Q: What does HSE06 on r2SCAN geometries give for a Ga atom (bonded to 4 O at 1.77 to 1.93 Å) in low-density amorphous InGaZnO₄ (5.24 g/cm³) (defect-free, quenched sample 1) (remark: such values missed their lab check; a learned potential made the glass; the sign means little, as η is near 1)?
A: The gallium-71 quadrupolar coupling C_Q is 23.2 MHz.

Q: What does harmonic transition-state theory on rev-vdW-DF2 give for the surface reaction cyclo[C(CHC)CH(O)CCHCHCH](ads) → cyclo[C(CHC)CCHCHCCH(O)](ads) + H(ads) on Ru(10-15) (remark: this method missed its lab check on barriers)?
A: The base-10 logarithm of the forward reaction rate constant in s⁻¹ at 200 °C is 6.9, the base-10 logarithm of the forward reaction rate constant in s⁻¹ at 300 °C is 8.0, the base-10 logarithm of the forward reaction rate constant in s⁻¹ at 400 °C is 8.8 and the log10 of the reverse reaction rate per site in s⁻¹ at unit coverages and 300 °C is 7.7.

Q: What does r2SCAN with HSE06 band edges give for the Cl interstitial in ceria (CeO₂) [Fm-3m] (remark: a lower state may be missing; r2SCAN misplaces the host's 4f levels; the host's gap may be too narrow)?
A: The ε(3+/+) − Ev is 0.92 eV, the Ec − ε(3+/+) is 2.71 eV, the ε(+/−) − Ev is 1.42 eV and the Ec − ε(+/−) is 2.21 eV.

Q: What does PBEsol ΔSCF on r2SCAN+rVV10 geometries give for a surface Ti atom (bonded to 8 Si, and to Cl of the adsorbate; level with the adsorbate-free surface's top heavy atom; one of 2 alike) beside intact adsorbed SiHCl3 on bare C54-TiSi2(001) (coverage 0.64 per nm²) (remark: its lab check passed, but had no case like this; the thin slab distorts; the surface is metastable, as it has a lower form; its calibration, in a metal, may not carry over; at best metastable, as a reacted form is lower)?
A: The binding energy of the Ti 2p3/2 photoemission line (zero at the Fermi level, calibrated using one measured line) is 453.83 eV.

Q: What does PBEsol + Landauer transport give for Cu solute at the Σ9 (221)[1-10] STGB in fcc Rh (substituting for Rh, 1.15 solute atoms per nm²) (remark: the same calculation in r2SCAN missed its lab check on pure metals' clean boundaries; may not be converged)?
A: The change in specific resistance relative to the clean grain boundary is 0.047 fΩ m², the resistance-area product is 0.454 fΩ m², the R̄ is 50.5 % and the areal Landauer conductance is 1.112 ×10¹⁵ S/m².

Q: What does PBEsol on r2SCAN geometries give for vacancy-assisted Cu migration in TiN [Fm-3m] (on Ti's site, paired with a vacancy of Ti, rich limits set by the pure elements or spontaneous vacancies, ignoring other compounds) (remark: the same calculation in r2SCAN missed its lab check; diffusion in real samples may be far faster)?
A: The Q with thermal equilibrium vacancies (Ti-rich limit) is 5.56 eV and the Q with thermal equilibrium vacancies (N-rich limit) is 3.02 eV.

Q: What does r2SCAN-D4//ωB97X-D3(BJ) give for the gas-phase dissociative electron attachment e⁻ + In(iPr)3 → In(iPr)2⁻ + iPr (remark: not checked against measurements)?
A: The 0 K thermochemical threshold energy is 0.56 eV.

Q: What does rev-vdW-DF2 on r2SCAN+rVV10 geometries give for the reaction Si-CH3 + H2O → Si-OH + CH4 of one molecule with one Si-CH3 bond in hydrogenated amorphous SiCN with 39 atomic percent hydrogen (simulated as Si₃₆N₂₂C₂₈H₅₄) (at one 1.86 Å bond picked for a low transition state, with the attacked Si bonded to 3 N and 1 C, and the leaving C to 3 H and 1 Si at angles of 109°, 112° and 113° to the bond) (remark: not checked against measurements; the glass is a bond-switching model)?
A: The encounter complex energy relative to the infinitely separated molecule and glass is -0.33 eV.

Q: What does ωB97M-V/SMD//B3LYP-D4 give for the second intermediate in the aqueous cleavage of the Si-O bond of Si(OH)3-OTi(OH)3 (a cluster model of a silicate of Ti) by acid hydrolysis with H3O⁺ (3 further explicit waters, etchant at 1 mol/L, associative path; at this point: adduct)?
A: The Si-O WBO (bond to leaving group) is 0.44, the partial charge on the central Si from IAO population analysis is 1.88 e and the IAO charge on the leaving O is -0.68 e.

Q: What does binary-encounter-Bethe (BEB) theory on Hartree-Fock orbitals with an ωB97M-V threshold give for gaseous Hf(OEt)2 (name: diethoxohafnium) (remark: not checked against measurements; Hartree-Fock's electronic state may differ from DFT's)?
A: The maximum total electron ionization cross section σ_max is 18.5 Å² and the peak position of the electron-impact ionization cross section is 74 eV.

Q: What does r2SCAN + a Boltzmann size-effect model give for cubic Laves phase Al₂La [Fd-3m] ((001) top surface, current along [110], single crystal with fully diffuse surfaces) (remark: not checked against measurements; its bulk resistivity comes from a calculation that missed its lab check)?
A: The resistivity at 295 K for a film thickness of 5 nm is 70.5 μΩ·cm, the resistivity at 295 K for a film thickness of 10 nm is 60.8 μΩ·cm and the resistivity at 295 K for a film thickness of 20 nm is 55.9 μΩ·cm.

Task: estimate the one-shot HSE06 on r2SCAN+rVV10 orbitals and geometries result for an isolated Al₂O₃(-201) slab of 4 cation layers built from the θ phase (C2/m) (indexed on a 11.8 × 2.9 × 5.6 Å cell, bare) (remark: not checked against measurements).
Answer: energy of the crystal that it was cut from relative to the bulk α (corundum, R-3c) phase 45.1 meV per cation